First-principles data

Ca3Au8Sn [R3m] / r2SCAN / elastic modulus c11 129 GPa / elastic modulus c12 81.8 GPa / elastic modulus c13 66.5 GPa / elastic modulus c33 132 GPa / elastic modulus c44 14.6 GPa / elastic modulus c14 -1.9 GPa
CrSe3 [P21/m] / r2SCAN+rVV10 / elastic modulus c46 6.3 GPa
SrLaO2I [Cmcm] / r2SCAN+rVV10 / elastic modulus c44 10.7 GPa / elastic modulus c55 34.9 GPa / elastic modulus c66 10.2 GPa
Zr2Se2S [C2/m] / r2SCAN / elastic modulus c44 53.1 GPa / elastic modulus c55 49.5 GPa / elastic modulus c66 52.0 GPa / elastic modulus c15 -17.5 GPa / elastic modulus c25 19.6 GPa / elastic modulus c35 -8.3 GPa
Sr2Ru2Ge2N [C2/m] / r2SCAN / elastic modulus c44 51.2 GPa / elastic modulus c55 34.1 GPa / elastic modulus c66 44.9 GPa / elastic modulus c15 -3.0 GPa / elastic modulus c25 11.3 GPa / elastic modulus c35 -15.9 GPa
YFe4Al8 [I4/mmm] / r2SCAN / elastic modulus c11 279 GPa / elastic modulus c12 36.0 GPa / elastic modulus c13 41.9 GPa / elastic modulus c33 263 GPa / elastic modulus c44 71.4 GPa / elastic modulus c66 78.6 GPa
SrHfSiO5 [C2/c] / r2SCAN / elastic modulus c11 193 GPa / elastic modulus c12 71.2 GPa / elastic modulus c13 61.0 GPa / elastic modulus c22 319 GPa / elastic modulus c23 90.2 GPa / elastic modulus c33 208 GPa
La3PdCu3 [Imm2] / r2SCAN / elastic modulus c11 66.8 GPa / elastic modulus c12 43.3 GPa / elastic modulus c13 41.1 GPa / elastic modulus c22 80.8 GPa / elastic modulus c23 51.2 GPa / elastic modulus c33 65.1 GPa